Compound; Space group; System; Functional; Remark; Ionization energy [eV]
boron monoselenide (BSe); -; two-dimensional crystal; r²SCAN; -; 5.9
YAlCO; P63mc; (11-20) surface, 5.1 Å film; r2SCAN+D3(BJ); -; 3.5
InSbTe4; C2/m; (010)-oriented surface, 6.5 Å film; LDA; -; 5.0
silicon carbide (SiC); -; two-dimensional crystal; TASK; -; 5.1
AlInTe3; Cc; (010)-oriented surface, 12.9 Å film; N12-SX; -; 5.3
HMnCl3; P-1; two-dimensional crystal, 2 layers; SOGGA; not the ground state; 5.9
PtSrTeO6; P312; (11-20)-oriented surface, 5.2 Å film; HISS; -; 8.0
TiSi2C3; P3m1; (11-20)-oriented surface, 6.3 Å film; vdW-DF3-opt1; -; 4.8
RuCaBa2O6; Fm-3m; (110)-oriented surface, 5.9 Å film; HISS; "not the ground state; doubtful: this k-mesh is coarse for a metal"; 6.0
SrBaTe2; R3m; (11-20)-oriented surface, 4.7 Å film; PBEsol; -; 4.2
Ga6In2Se7S; Cm; two-dimensional crystal, 1 layer; PBEsol+D3(BJ); doubtful; 5.5
HfCs2Cl4Br2; C2/m; (100)-oriented surface, 6.4 Å film; PBEsol; -; 6.0
Nb2ScO6; P2_1/c; (001)-oriented surface, 11.3 Å film; PBEsol; -; 4.9
GaIn4AsSb4; Imm2; (100)-oriented surface, 9.0 Å film; PBEsol; -; 4.6
Zr2HfS6; R-3; two-dimensional crystal, 1 layer; r2SCAN+D3(BJ); -; 6.8
HgAg2GeSe4; I-42m; (100)-oriented surface, 11.8 Å film; r²SCAN; -; 6.1